Simulation summary

## amorphous Ga2O3, O atom (bonded to 3 Ga; 3.05 Å from the defect) at interstitial H (charge +1; as a hydroxyl; nearest metals Ga at 2.5 Å, Ga at 2.6 Å, Ga at 2.6 Å, Ga at 3.2 Å and Ga at 3.3 Å)
LAK on r2SCAN geometries results
remark: such values missed their lab check; a learned potential made the glass
¹⁷O quadrupolar coupling constant C_Q: 4.43 MHz

## gaseous imidazole
ωB97M-V without VV10//ωB97X-D3(BJ) results
magnitude of the dipole moment: 3.77 D
mean static electronic polarizability ⟨α⟩: 7.21 Å3

## C6* chain scission to CCCCC* and C* over Si-terminated NiSi₂(111), chain-C6: a chain of bare carbon atoms
rev-vdW-DF2 results
remark: this method missed its lab check; the surface itself rearranges; no saddle, and the path may rise further; the top lies below the separated reactants or products
E_a along the proposed path (from the adsorbed reactant): 1.55 eV

## the gas-phase reaction Ru(C2H5)Cp(CO) + SiH(OSiH3)3 → RuH(Si(OSiH3)3)(C2H5)Cp(CO), second reactant: a molecular model of a hydride; surface modeled: silica
transition-state theory with Eckart tunneling on r2SCAN-D4//ωB97X-D3(BJ) results
remark: not checked against measurements
base-10 logarithm of the limiting high-pressure rate constant k_∞ in cm³ molecule⁻¹ s⁻¹ at 100 °C: -20.1
base-10 logarithm of the limiting high-pressure rate constant k_∞ in cm³ molecule⁻¹ s⁻¹ at 200 °C: -19.2
base-10 logarithm of the limiting high-pressure rate constant k_∞ in cm³ molecule⁻¹ s⁻¹ at 300 °C: -18.6
base-10 logarithm of the limiting high-pressure rate constant k_∞ in cm³ molecule⁻¹ s⁻¹ at 400 °C: -18.1